Calculations on an Au(Zr) center in monoclinic ZrO2 [P21/c] (overall spin moment 1 μB when the defect charge is -4, 0 μB when it is -5) with HISS (remark: it has rearranged away from the named sites; one charge is never the lowest (negative U); an unsure charge correction; such values missed their lab check) yield a vertical excitation energy from the defect level to the CBM, initial charge state -5 of 2.62 eV.

Calculations on Ge on Al's site in alpha-Al2O3 [R-3c] (net spin 0 μB at charge -1 and 1 μB at charge -2) with DD-r²SCAN (remark: one charge is never the lowest (negative U); such values missed their lab check) yield a vertical excitation energy from the defect level to the CBM, initial charge state -2 of 3.25 eV and a classical (Franck-Condon) emission energy for radiative hole capture at charge -2 of 6.90 eV.

With DFT-HSE06, we obtain for the In(Hf)–H(i) pair in baddeleyite-type HfO2 (spin magnetic moments of 1 and 0 μB in charge states -1 and -2, respectively, metastable in charge state -2) (remark: one charge is never the lowest (negative U); a lower electronic state was found; the pair isn't bound at some charges; one charge would lose its carrier to a band; such energies were too low in their lab check) a vertical excitation energy from the defect level to the CBM, initial charge state -2 of 0.74 eV.

With DD-r²SCAN, we obtain for the Be(Si)–Cl(C) pair in 4H-SiC (hk pair with h on the C sublattice and k on the Si sublattice, net magnetic moment 1 μB when the charge is 0 and 0 μB when it is -1) (remark: depends on the cell's size; such values missed their lab check) a vertical excitation energy from the defect level to the CBM, initial charge state -1 of 1.06 eV, a classical (Franck-Condon) emission energy for radiative hole capture at charge -1 of 2.44 eV and a vertical optical transition energy for hole ionization at q = 0 of 3.48 eV.

Calculations on a Si(Y) center in bixbyite Y2O3 (at the Y site with 6 O neighbors (average distance 2.28 Å), spin moment 0 μB in the -1 charge state and 1 μB in the -2 charge state, with the -1 charge state in a metastable structure) with DFT-r2SCAN (remark: it has rearranged away from the named sites; such energies were too low in their lab check) yield a vertical excitation energy from the defect level to the CBM, initial charge state -2 of 1.65 eV.

With DD-r²SCAN, we obtain for the P(Ge)–Sb(Ge) pair in Ge (overall spin moment 0 μB when the defect charge is +2, 1 μB when it is +1) (remark: one charge is never the lowest (negative U); the pair isn't bound at some charges; such values missed their lab check) a vertical excitation energy from the defect level to the CBM, initial charge state +1 of 0.59 eV and a classical (Franck-Condon) emission energy for radiative hole capture at charge +1 of 0.12 eV.

Calculations on a Ge(Si) center in Si2N2O [Cmc21] (overall spin moment 1 μB when the defect charge is -1, 0 μB when it is -2) with HISS (remark: one charge is never the lowest (negative U); it has rearranged away from the named sites; the same atoms are lower as another defect; such values missed their lab check) yield a vertical excitation energy from the defect level to the CBM, initial charge state -2 of 4.24 eV and a classical (Franck-Condon) emission energy for radiative hole capture at charge -2 of 3.19 eV.

With DFT-r2SCAN, we obtain for the V(O)–H(i) pair in ZrHfO4 [Pc] (O position, neighbour shell 1 Hf + 2 Zr averaging 2.11 Å, spin moment 1 μB at q = -2, 0 μB at q = -3) (remark: one charge would lose its carrier to a band; such energies were too low in their lab check) a vertical excitation energy from the defect level to the CBM, initial charge state -3 of 0.79 eV.

Calculations on the Mg(Zn)–V(O) pair in ZnO (overall spin moment 0 μB when the defect charge is +2, 1 μB when it is +1) with DFT-HSE06 (remark: one charge is never the lowest (negative U); the pair isn't bound at some charges; such energies were too low in their lab check) yield a vertical excitation energy from the defect level to the CBM, initial charge state +1 of 1.84 eV and a classical (Franck-Condon) emission energy for radiative hole capture at charge +1 of 0.71 eV.

Calculations on the Bi(Si)–F(i) pair in Si (overall spin moment 0 μB when the defect charge is +2, 1 μB when it is +1) with DFT-HSE06 (remark: one charge is never the lowest (negative U); the pair isn't bound at some charges; such energies were too low in their lab check) yield a vertical excitation energy from the defect level to the CBM, initial charge state +1 of 0.55 eV and a classical (Franck-Condon) emission energy for radiative hole capture at charge +1 of 0.59 eV.

With DFT-r2SCAN, we obtain for a Be(Ga) center in monoclinic Ga2O3 (4-coordinate Ga site, mean Ga–O bond length 1.84 Å, spin-only moments 1 μB (charge 0) and 0 μB (charge -1)) (remark: the host also self-traps holes; such energies were too low in their lab check) a vertical optical transition energy for hole ionization at q = 0 of 1.58 eV.

Calculations on a B(i) center in c-BN (overall spin moment 0 μB when the defect charge is +3, 1 μB when it is +2) with HISS (remark: one charge is never the lowest (negative U); such values missed their lab check) yield a vertical excitation energy from the defect level to the CBM, initial charge state +2 of 5.40 eV and a classical (Franck-Condon) emission energy for radiative hole capture at charge +2 of 1.26 eV.